{"compound": "Co(acac)3 adsorbed on Co/Si-terminated CoSi(100) precovered with 2.6 CH3 per nm²", "system": "1.56 nm² cell, acac: acetylacetonate", "method": "rev-vdW-DF2", "d(C_ads–Co_surf), shortest [angstrom]": 2.07, "d(O_ads–Si_surf), shortest [angstrom]": 1.79, "d(O_ads–Co_surf), shortest [angstrom]": 2.04, "maximum C–C bond distance in the adsorbate [angstrom]": 1.51, "longest Co–O bond in the adsorbed species [angstrom]": 1.94, "longest C–O bond in the adsorbed species [angstrom]": 1.44}